platinum telluride (PtTe2) (P-3m1) by DFT-PBE (remark: doubtful: it includes the strain energy of another functional's geometry) -> formation energy per atom -0.37 eV per atom [observed: formation enthalpy = -14 kcal/mol (298 K)]